First-principles data

1. CaAu<sub>5</sub>Cd (#119): r2SCAN formation energy -0.45 eV per atom
2. ZrZn<sub>2</sub>Ge<sub>2</sub> (#164): r2SCAN+rVV10 formation energy -0.31 eV per atom
3. SrTa<sub>6</sub>O<sub>16</sub> (#8): r2SCANh formation energy -3.18 eV per atom
4. CdSnSbAs (#9): r2SCAN+rVV10 formation energy -0.11 eV per atom
5. MgBeSi2Sb4 (I-4): HSE06 formation energy -0.01 eV per atom
6. La<sub>3</sub>YSc<sub>4</sub>O<sub>12</sub> (#6): r2SCAN formation energy -3.83 eV per atom
7. ZrNbO<sub>4</sub>F (#51): HSE06 formation energy -3.15 eV per atom
8. CuCdGaS<sub>3</sub> (#9): r2SCAN+rVV10 formation energy -0.72 eV per atom
9. LaTa<sub>2</sub>Ir<sub>2</sub> (#139): r2SCAN formation energy -0.69 eV per atom
10. Sc<sub>7</sub>BCl<sub>12</sub> (#146), NM calculation: r2SCAN formation energy -2.14 eV per atom
11. Sr2Mg2Sb3 (C2/m): r2SCAN+rVV10 formation energy -0.98 eV per atom
12. Cu<sub>2</sub>ZnSnTeSe<sub>3</sub> (#1): r2SCAN formation energy -0.41 eV per atom
13. Ca<sub>4</sub>Au<sub>3</sub>Sb (#139): r2SCAN+rVV10 formation energy -0.88 eV per atom
14. 2H-SnS2 (P-3m1): HSE06+D3 formation energy -0.52 eV per atom [observed: formation enthalpy = -154 kJ/mol (298 K)]
15. Cu<sub>2</sub>ZnSnTe<sub>3</sub>S (#8): r2SCAN+rVV10 formation energy -0.31 eV per atom
16. Co<sub>2</sub>VGe (#225): r2SCAN formation energy -0.25 eV per atom
17. Ta<sub>5</sub>N<sub>6</sub> (#193): PBEsol formation energy -1.31 eV per atom
18. ordered In<sub>0.5</sub>Al<sub>0.5</sub>As (#160): HSE06 formation energy -0.46 eV per atom
19. Zr<sub>2</sub>Te<sub>3</sub> (#148): r2SCAN formation energy -1.07 eV per atom
20. NaNb2O4 (Pbcm): r2SCAN formation energy -2.56 eV per atom
21. Ba<sub>8</sub>Zr<sub>3</sub>Sb<sub>4</sub>O<sub>24</sub> (#164): HSE06 formation energy -2.63 eV per atom
22. Sc<sub>2</sub>Pd<sub>3</sub>Ga (#164): r2SCAN formation energy -0.87 eV per atom
23. ZnAlPS (#31): r2SCAN formation energy -0.87 eV per atom
24. Ag<sub>2</sub>HgGeSe<sub>3</sub>S (#8): r2SCANh formation energy -0.29 eV per atom